First-principles data

According to r2SCAN+rVV10, the reaction SiH3CH3(g) → SiH2CH3* + H* (dissociative adsorption) at two bonded surface atoms (bare Ge and bare Ge) on Si(110) surface with all other surface sites capped by H (periodic surface cell, 1.25 nm²) has a d(Si–Ge) at the TS (bond formed) of 2.89 angstrom, a d(H–Ge) at the TS (bond formed) of 1.64 angstrom, a transition-state interatomic distance of the Si–H bond broken in the reaction of 1.85 angstrom and a minimum possible magnitude of the imaginary frequency at the saddle point of 274 cm⁻¹.
According to r2SCAN+rVV10, the reaction SiH2Cl2(g) → SiHCl2* + H* (dissociative adsorption) at the two atoms of one dimer (bare Ge and bare Ge) on clean Ge(001)-(2×1) surface, ε_xx = ε_yy = +1.5% (periodic surface cell, 2.64 nm²) has a d(Si–Ge) at the TS (bond formed) of 2.69 angstrom, a d(H–Ge) at the TS (bond formed) of 1.77 angstrom, a transition-state interatomic distance of the Si–H bond broken in the reaction of 1.64 angstrom and a minimum possible magnitude of the imaginary frequency at the saddle point of 75 cm⁻¹.